Computed values

Crystal  Case  Method  Remark  Reacting N-H distance at the transition state [Å]  Reacting O-H distance at the transition state [Å]
amorphous HfO2 with 6.7 OH per nm²  reaction Hf(NMe2)4 → HfC8H24N4(H)* (in which the surface's O-H bond parts, with what it took from the surface in brackets; Hf(NMe2)4 = tetrakis(dimethylamido)hafnium) at a full inhibitor layer of chlorotrimethylsilane (bound by SiMe3Cl + H* → SiC3H9* + HCl; 2.5 per nm²), less one molecule per cell,, 1.19 nm² cell  r2SCAN+rVV10  one patch of a glass that a learned potential made  1.33  1.20